When a neutral Se vacancy in WMoS2Se2 (P-6m2) (24-atom cell, from the pure elements) is calculated with MACE-MPA-0+D3(BJ) (machine-learned potential), the E_f is 2.6 eV.
We ran SCAN on a neutral vacancy on the Al sublattice (next to 8 Al, 3 Ti and 1 W) in TiWAl6 (No. 12) (24-atom supercell, referenced to the pure elements) (remark: doubtful: it includes the strain energy of another functional's geometry) and found that its E_f is 2.3 eV.
We ran MACE-MPA-0 (machine-learned potential) on a neutral O vacancy in bixbyite In2O3 (Ia-3) (40-atom cell, In-rich) and found that its E_f is 1.1 eV.
When a neutral vacancy on the Si sublattice (next to 9 Si, 2 Ti and 3 Zr) in ZrTiSi4 (No. 22) (36-atom supercell, referenced to the pure elements) is calculated with PET-MAD-S 1.6 (machine-learned potential), the E_f is 1.8 eV.
When a neutral vacancy on the Mo sublattice in Cr3Si-type Mo3Al (32-atom simulation cell, Mo-rich chemical potentials) is calculated with SevenNet-l3i5 (machine-learned potential), the E_f is 2.5 eV.
When a neutral vacancy on the Sb sublattice in Li2NbSbO6 (No. 148) (40-atom supercell, referenced to the pure elements) is calculated with MACE-MPA-0 (machine-learned potential) (remark: doubtful: the cells may differ in a second way, such as a distortion that only some of them made, so their differences needn't come from the stated change), the E_f is 11.1 eV.
We ran WC on a neutral C vacancy in Ti3CN2 (Immm) (30-atom cell, from the pure elements) (remark: doubtful: it includes the strain energy of another functional's geometry) and found that its E_f is 1.0 eV.
When a neutral H interstitial in AlB2-type HfB2 (P6/mmm) (under +1.6% of biaxial strain in the (0001) plane, 24-atom cell, Hf-rich) is calculated with PBE (remark: doubtful: it includes the strain energy of another functional's geometry), the E_f is 1.8 eV.
We ran MACE-MPA-0 (machine-learned potential) on a neutral Pt interstitial in SnPtSe4 (No. 164) (24-atom supercell, referenced to the pure elements) (remark: doubtful: it includes the strain energy of another functional's geometry) and found that its E_f is 1.2 eV.
When a neutral As vacancy (site 2 of 3) in Ga2SbAs (P3m1) (36-atom cell, from the pure elements) is calculated with PBE (remark: doubtful), the E_f is 2.6 eV.
When a neutral Si vacancy in SnSiO4 (P-421m) (24-atom cell, from the pure elements) is calculated with PBEsol, the E_f is 13.9 eV.
We ran PET-OMat-S+D3(BJ) (machine-learned potential) on a neutral vacancy on the Al sublattice in In3AlP2Sb2 (No. 160) (32-atom supercell, referenced to the pure elements) and found that its E_f is 1.4 eV.
When a neutral Si-on-Ge antisite in Ge3Si3N8 (No. 174) (28-atom supercell, referenced to the pure elements) is calculated with LDA, the E_f is -2.5 eV.
When a neutral vacancy on the Zn sublattice (site 2 of 3) in Cd2Zn3S5 (No. 8) (30-atom supercell, referenced to the pure elements) is calculated with MACE-MPA-0 (machine-learned potential), the E_f is 3.6 eV.
We ran SevenNet-0 (machine-learned potential) on a neutral vacancy on the O sublattice (next to 1 Nb and 2 Ta) in TaNbO3 (No. 8) (30-atom supercell, referenced to the pure elements) and found that its E_f is 5.8 eV.
We ran r2SCAN+D3(BJ)-ATM on a neutral F vacancy in RbCaF3 (Pm-3m) (40-atom cell, from the pure elements) and found that its E_f is 6.8 eV.